{"compound": "Si(110) with a monolayer of H in on-top sites (one per top-layer Si)", "system": "recoil ejection of SiH from the surface, kick 50° from the outward normal at a random open azimuth to the group SiH as a whole, which has 3 Si-Si bonds to the surface and whose Si lies 1.22 Å below the highest atom, 1.25 nm² cell at 0 K", "method": "r²SCAN molecular dynamics", "remark": "this method missed its lab check on differences between elements' cohesive energies; it probably has to squeeze past another atom", "recoil energy threshold [eV]": 12.1, "ratio of the recoil energy threshold to the removal energy with atoms held fixed": 1.66}